We ran HSE06 on an interstitial H atom near the interface of a HfO2 layer on Ge(001) (3.9 Å into the Ge from interface 1, the upper (001) face of Ge against HfO2, bonded to 1 Ge at charge +1, bonded to 1 Ge at charge -1) (remark: one site in one model; one charge is only metastable; includes a wider rearrangement of the stack; not converged with the cell's size; its depth differs with its charge; this method missed its lab check; includes rebonding) and found that its vertical CTL (0 → +1) referenced to the Ge VBM is 0.32 eV, its reorganization energy in the final charge state, q = 0 → +1 is 2.62 eV and its offset ΔQ of the potential energy minima in the configuration coordinate diagram, +1/0 is 34.2 amu^½ Å.
When interstitial H near the interface of pseudomorphic Ge on Si(001) (d = 5.8 Å into Ge from interface 1, 2-fold Ge coordination for q = +1, 1-fold for q = -1) is calculated with HSE06 (remark: one site in one model; a metastable level; a charge may be bound only by the small cell; this method missed its lab check), the vertical CTL (0 → +1) referenced to the Ge VBM is 0.22 eV, the reorganization energy in the final charge state, q = 0 → +1 is 0.02 eV and the offset ΔQ of the potential energy minima in the configuration coordinate diagram, +1/0 is 0.9 amu^½ Å.